{"compound": "Fe3Al", "system": "(10-10) film, about 9 Å thick ({10-10} on the underlying hexagonal axes), with Ni for the outermost Fe", "method": "PBEsol+DMFT", "long-time d-shell moment in the paramagnet (maximum over sites) [μB]": 1.863, "max. instantaneous d moment [μB]": 2.366, "effective mass enhancement": 3.810}
{"compound": "CoC₆N₆H₈O₂", "space_group": "C2/m", "method": "PBEsol+DMFT", "long-time d-shell moment in the paramagnet (maximum over sites) [μB]": 2.809, "max. instantaneous d moment [μB]": 2.852}